Computed values

Cs2HgS2 [Pbam] | DFT-PBEsol | formation energy from the elements: -0.9 eV/atom
ordered Ge₀.₂₅Si₀.₇₅O₂ [P2/m, monoclinic] | PBE+D3 | formation energy from the elements: -2.4 eV/atom
InAlO₃ [R32, rhombohedral] | DFT-PBE (remark: doubtful: it includes the strain energy of another functional's geometry) | formation energy from the elements: -2.1 eV/atom
NaCl-type hafnium carbide | SCAN (remark: doubtful: it includes the strain energy of another functional's geometry) | formation energy from the elements: -1.1 eV/atom [experimental value: formation enthalpy -219 kJ/mol, or -1.13 eV/atom (NaCl type)]